Calculated properties

Compound, Space group, System, Functional, Result
NbMo3C4, Fmm2, -, PBEsol, density of states N(E) averaged over approximately E_F ± 0.4 eV 0.389 states/eV per atom
Ge2ZrF8, C2/m, "freestanding sheet, 1 monolayer", vdW-DF2, calculated E_g^dir 5.084 eV
MoCo3Al2 (101), P4/mmm, 7.9-Å-thick slab, r2SCAN, density of states N(E) averaged over approximately E_F ± 0.2 eV 0.661 states/eV per atom
NdCo2B2, I4/mmm, "(100) surface, 3.5 Å film", PBEsol+SOC, density of states N(E) averaged over approximately E_F ± 0.2 eV 1.781 states/eV per atom; maximum spin magnetic moment on a single atom 2.991 μ_B; magnitude of the largest atomic orbital magnetic moment 2.102 μ_B